MnWB4 in Immm, no. 71 by DFT-LDA (remark: doubtful) => enthalpy of formation -0.2 eV per atom